Calculated properties

r2SCAN+SOC run on MnInAlS4 (I-4) finished: orbital moments (spins along [1 −0.01 −0.02], Mn) = 0.004 μB, orbital moments (spins along [0.07 1 0.90], Mn) = 0.005 μB
r2SCAN+SOC run on IrPd8Pt2 (C2/m) finished: orbital moments (spins along [1 0 −4], Ir) = 0.236 μB, orbital moments (spins along [1 0 −4], Pt) = 0.105 μB, orbital moments (spins along b, Ir) = 0.232 μB, orbital moments (spins along b, Pt) = 0.134 μB
r2SCAN+SOC run on YFeGe2 (Pnma) finished: orbital moments (spins along b, Y) = -0.004 μB, orbital moments (spins along c, Y) = -0.007 μB
r2SCAN+SOC run on KCaMoF6 (P-31c) finished: orbital moments (spins along c, Mo) = -0.073 μB, orbital moments (spins along [1 −1 0], Mo) = -0.065 μB
r2SCAN+SOC run on ZrCrP (Pnma) finished: orbital moments (spins along c, Cr) = -0.007 μB, orbital moments (spins along a, Cr) = -0.007 μB
r2SCAN+SOC run on Y2ZrCo9 (R-3m) finished: orbital moments (spins along c, Y) = -0.016 μB, orbital moments (spins along c, Zr) = -0.033 μB, orbital moments (spins along a, Y) = -0.014 μB, orbital moments (spins along a, Zr) = -0.032 μB
r2SCAN+SOC run on MnAu2Zn (P4/mmm) finished: orbital moments (spins along c, Mn) = -0.016 μB, orbital moments (spins along a, Mn) = 0.004 μB
r2SCAN+SOC run on double perovskite Cs2AgCrBr6 finished: orbital moments (spins along c, Br) = 0.002 μB, orbital moments (spins along a, Br) = 0.002 μB
r2SCAN+SOC run on Bi2FeAlO6 (R3) finished: orbital moments (spins along [0.57 0.47 1], Fe) = 0.017 μB, orbital moments (spins along [−0.38 1 −0.01], Fe) = 0.016 μB
r2SCAN+SOC run on Ni2Pt3Cu (P4/mmm) finished: orbital moments (spins along c, Ni) = 0.051 μB, orbital moments (spins along c, Cu) = -0.006 μB, orbital moments (spins along a, Ni) = 0.011 μB, orbital moments (spins along a, Cu) = -0.010 μB
r2SCAN+SOC run on FePd3Pt4 (C2/m) finished: orbital moments (spins along [1 0 0.87], Fe) = 0.067 μB, orbital moments (spins along [−0.04 0 1], Fe) = 0.065 μB
r2SCAN+SOC run on TiV3Fe4 (P4/mmm) finished: orbital moments (spins along c, Ti) = -0.023 μB, orbital moments (spins along a, Ti) = -0.022 μB